At the PBE+U level, RbNiV₂O₇ (P2/c) shows a volume of 13.1 Å³ per atom.